Simulation summary

When NbTi6Sc in No. 187 is calculated with PET-OMAD-S (machine-learned potential), the E_form is 0.07 eV/atom. We ran PET-OMat-S (machine-learned potential) on Sr2MgMoO6 in I4/m (-2.4% uniaxial strain along [100]) (remark: without LO-TO splitting) and found that its top zone-centre optical mode is 782 cm⁻¹. We ran PET-OMat-S (machine-learned potential) on Sn3Ge3N8 in No. 146 and found that its C44 is 51.53 GPa, its Poisson's ratio from the Hill-averaged bulk and shear moduli is 0.300, its empirically predicted hardness HV is 8.495 GPa, its longitudinal sound speed in the polycrystalline material is 5.731 km s⁻¹, its polycrystalline shear wave velocity is 3.064 km s⁻¹ and its Debye temperature from elastic wave velocities is 427.1 K. When MgGd in Pm-3m (on the lattice of MgSc) is calculated with PBEsol, the mean nearest-neighbour distance is 3.086 Å and the average nearest-neighbor distance at the 8-coordinate Gd site is 3.086 Å. We ran r2SCAN on ReTaS4 in No. 187 and found that its density of states within about 0.2 eV of the Fermi energy is 0.663 states/eV per atom. We ran r2SCAN on HfTiSi2 in P21/m (+2.4% biaxial strain in the (001) plane) (remark: doubtful) and found that its energy difference ΔE with respect to the unstrained lattice is 16.00 meV atom⁻¹. We ran PBE on TaNbTi2Si4 in No. 47 (+1.6% biaxial strain parallel to (010), zero out-of-plane strain) and found that its density of states within about 0.2 eV of the Fermi energy is 0.557 states/eV per atom, its energy difference ΔE with respect to the unstrained lattice is 9.628 meV atom⁻¹ and its half-trace of the in-plane stress tensor (compression negative) is 6.298 GPa. When Zn4SSe3 in No. 8 (Cm ordering, 46% unlike pairs) is calculated with MACE-MPA-0+D3(BJ) (machine-learned potential), the cell volume per atom is 22.0 Å³/atom. We ran PBE on rubidium-intercalated graphite (RbC8) (-0.75% uniaxial deformation along [010]) and found that its cell volume per atom is 13.6 Å³/atom. We ran PBEsol on chalcopyrite AlAgS2 and found that its lattice constant a is 5.627 Å, its unit cell dimension c is 10.45 Å, its ρ is 3.995 g/cc, its mean nearest-neighbour distance is 2.324 Å and its shortest interatomic distance involving Ag is 2.509 Å. Experimentally, AlAgS2 (I-42d) has a = 5.707, c = 10.28 Å (chalcopyrite, 298 K) and a density of 3.94 g/cm³ (chalcopyrite). When HfTaTiO6 in Imm2 is calculated with PBE, the total magnetic moment per atom is 0.11 μB per atom. We ran LDA on Si2GeSn in P3m1 (+1.6% uniaxial strain along [11-20], other dimensions held) and found that its density of states within about 0.2 eV of the Fermi energy is 0.066 states/eV per atom. We ran LDA on SrCaHf2O6 in P4/mmm (remark: doubtful) and found that its hole effective mass (harmonic mean over directions) is 1.199 m_e. We ran PBE on Zr2HfO6 in No. 139 (under an applied pressure of 12 GPa) and found that its me* is 0.77 m_e. We ran revPBE+D3(BJ) on PbCu2O2 in No. 15 (ε_biax = -0.75% in the (001) plane) and found that its me* is 0.42 m_e. When Hg5PbSeTe5 in No. 156 (cell parameters taken from PbCd5SeTe5) is calculated with PBE, the calculated band gap is 0.00 eV. When Hg5S4Se in R3m is calculated with Stillinger-Weber (force field) (remark: without LO-TO splitting), the top zone-centre optical mode is 346 cm⁻¹. When GaNi3Li2 in No. 166 (ε_biax = +1% in the (10-10) plane) is calculated with PBEsol, the unit cell dimension c is 11.77 Å, the ρ is 5.613 g/cc, the mean nearest-neighbour distance is 2.497 Å, the smallest first-neighbour distance of gallium is 2.391 Å, the largest Ga–ligand distance in the first coordination shell is 2.396 Å and the lattice strain Δd/d0 of the (10-10) planes is -0.698 %. When Sn5SbAs6 in No. 8 (ε_biax = +0.5% in the (100) plane) is calculated with PET-OMAD-S (machine-learned potential), the cell volume per atom is 24.7 Å³/atom. When Zr3HfO8 in No. 115 (ε_biax = -4.5% in the (001) plane) is calculated with PBE, the lattice constant a is 3.451 Å, the unit cell dimension c is 10.81 Å, the ρ is 7.478 g/cc, the mean nearest-neighbour distance is 2.029 Å, the smallest first-neighbour distance of hafnium is 2.021 Å and the largest Hf–ligand distance in the first coordination shell is 2.021 Å. When BiAg2NaS4 in No. 121 is calculated with SevenNet-l3i5 (machine-learned potential) (remark: without LO-TO splitting), the top zone-centre optical mode is 259 cm⁻¹. When NiSb in No. 225 is calculated with PBEsol, the density of states within about 0.2 eV of the Fermi energy is 0.629 states/eV per atom, the Fermi-surface average of vF is 8.927 10⁵ m/s and the ΔE relative to P63/mmc is 291.9 meV atom⁻¹. We ran LDA on GaScY2N4 in No. 166 (remark: without LO-TO splitting) and found that its top zone-centre optical mode is 616 cm⁻¹. When a freestanding sheet of C (uniaxially strained in-plane by +0.5%, normal to a shortest lattice vector) is calculated with LDA (remark: doubtful: the k-mesh, or the interpolation on it, may be too coarse), the energy difference ΔE with respect to the unstrained lattice is 0.357 meV atom⁻¹ and the uniaxial membrane stress (negative in compression) is 1.337 N/m. When Be4TeO7 in No. 216 (under an applied pressure of 3 GPa) is calculated with LDA, the calculated band gap is 1.10 eV. When Bi2ScLaO6 in No. 146 is calculated with r2SCAN+rVV10, the calculated band gap is 3.34 eV. When Cu2Rb2Cl3Br3 in No. 8 (cell parameters taken from Cs2Cu2Cl3Br3) is calculated with LDA (remark: doubtful), the total magnetic moment per atom is 0.00 μB per atom. When TaAlSe4 in No. 187 (under an applied pressure of 1.5 GPa) is calculated with optB88-vdW, the cell volume per atom is 21.7 Å³/atom. When AlGa3P4 in No. 38 (ε_biax = -0.75% in the (001) plane) is calculated with GFN1-xTB (tight binding), the energy difference ΔE with respect to the unstrained lattice is 0.827 meV atom⁻¹ and the half-trace of the in-plane stress tensor (compression negative) is -0.809 GPa. When AgYO2 in No. 194 (ε_biax = +1.2% in the (0001) plane) is calculated with PBE, the εs is 11.4. When β-PbLi in No. 221 is calculated with PBEsol, the density of states within about 0.2 eV of the Fermi energy is 0.342 states/eV per atom, the Fermi-surface average of vF is 13.97 10⁵ m/s, the modulus of rigidity (Hill average) is 13.18 GPa, the aggregate Young's modulus Y (VRH) is 35.31 GPa, the C11 is 48.33 GPa and the C12 is 30.97 GPa. When SnCuO2 in No. 99 is calculated with PBE+D3(BJ), the E_form is -0.82 eV/atom.